DFT results

r2SCAN on HSE06 geometries gives a V_Ge-F_i pair in Ge (at the measured lattice, charge -1, spin 1, about Cs symmetry, nucleus: Ge with 3 Ge at 2.47 to 2.53 Å, 3.36 Å from the atom with the most spin) (remark: the ground state is unsure; probably depends on the cell's size; the isotropic part lacks core polarization) an a_iso(⁷³Ge) of -124 MHz and an anisotropic ⁷³Ge hyperfine coupling constant b (A∥ = a + 2b) of -2.68 MHz.